DFT results

| Crystal | Space group | System | Method | Remark | Result | measured |
|---|---|---|---|---|---|---|
| CoSBr | Pmmn, orthorhombic | ultrathin sheet, 2 layers | WC+SOC | - | theoretical E_gap 0.0 eV | - |
| WC-type NbN | - | (11-20) face, 5.9 Å film | PBE | - | work function Φ 4.0 eV | NbN (phase not stated): work function = 3.92 eV |
| silver copper indium sulfide (AgCuIn2S4) | I-4, tetragonal | (100) face, 5.6 Å film | PBEsol | - | average nearest-neighbor distance 2.292 Å; separation of the film's two opposite outermost atomic planes 5.553 Å; smallest interatomic separation 2.102 Å | - |
| Ag2BrCl | P4/mmm, tetragonal | - | PBEsol | doubtful: it includes the strain energy of another functional's geometry | ΔE_mix vs. Fm-3m AgCl and Fm-3m AgBr 5.720 meV per atom | - |
| Ti-Ta-Nb-Al compound TiTa2NbAl12 | Pmmm, orthorhombic | Ta_Al× defect (site 2 of 6), 32-atom cell | r²SCAN | - | average nearest-neighbor outward relaxation at the defect site 0.023 Å; max. displacement of host atoms 0.062 Å | - |
| titanium molybdenum nitride (TiMo3N2) | Imm2, orthorhombic | (100) face, 4.2 Å film | PBE | - | work function Φ 3.6 eV | - |
| La3LuO6 | Cm | (010) surface, 7.7 Å film | r²SCAN | - | theoretical E_gap 3.2 eV | - |
| Ge4SSe2Te | R3m, rhombohedral | Se_Ge× defect (site 2 of 4), 32-atom cell | PBE | - | average nearest-neighbor outward relaxation at the defect site 0.143 Å; max. displacement of host atoms 0.299 Å | - |
| zirconium scandium gallium telluride (ZrSc5GaTe2) | Amm2, orthorhombic | - | SCAN | doubtful: it includes the strain energy of another functional's geometry | ΔE_mix vs. P-62m Sc6GaTe2 and P-62m Zr6GaTe2 -16.24 meV per atom | - |
| scandium indium aluminum nitride (Sc2InAl2N5) | R3m, rhombohedral | Ge_In defect, 1 in 4 | PET-OMAD-S (machine-learned potential) | - | ΔE_sub 0.1 eV | - |
| SnGeSe2 | Pmc21, orthorhombic | ultrathin sheet, 2 layers | PBE | doubtful | E_vac − E_CBM 4.0 eV | - |
| zinc indium aluminum oxide (Zn2InAl3O8) | Cm, monoclinic | - | MACE-MPA-0 (machine-learned potential) | - | cell volume per atom 11 Å3/atom | - |
| Na2TaSbO6 | P21/c, monoclinic | - | SevenNet-0 (machine-learned potential) | - | incompressibility 125 GPa | - |
| nickel gallium sulfide (NiGa2S4) | P-3m1, trigonal | ultrathin sheet, 1 layer | r2SCAN+D3(BJ) | not the ground state | magnetic moment per atom 0.3 Bohr magnetons per atom | - |
| InAlAsSb | Pmm2, orthorhombic | Vac_Al× defect, 32-atom cell, from the pure elements | MACE-MPA-0 (machine-learned potential) | - | E_form 1.6 eV | - |
| GaAlInB5N8 | Pm, monoclinic | - | PET-OMAD-S (machine-learned potential) | - | G_Hill 106.7 GPa; Hill Young's modulus E_H 277.6 GPa; maximum phonon frequency at Γ (simulation cell) 1204 cm-1; ν_VRH 0.300; longitudinal wave velocity of the polycrystalline aggregate 8.860 km/s; polycrystalline shear wave velocity 4.732 km/s | - |